Calculated properties

HSE06 on r2SCAN geometries predicts that 4H-SiC:Mg (P63mc, 1.56% of C sites, [Mg] = 7.6×10²⁰ cm⁻³) (periodic array of neutral dopants, hexagonal site beside 4 Si, at the undoped r2SCAN lattice, site symmetry m, no SOC) (remark: not checked against measurements; another form is close in energy, and other methods may prefer it) has a computed mean energy of the third-lowest minority-spin impurity band in the gap (above the valence band edge) of 3.13 eV, a computed bottom of the third-lowest minority-spin impurity band in the gap (above the valence band edge) of 2.97 eV, a computed top of the third-lowest minority-spin impurity band in the gap (above the valence band edge) of 3.32 eV, a filling of the third-lowest minority-spin impurity band in the gap of 0.0 %, a share on Mg of the third-lowest minority-spin impurity band in the gap of 8 % and a share on Mg's neighbors of the third-lowest minority-spin impurity band in the gap of 41 %.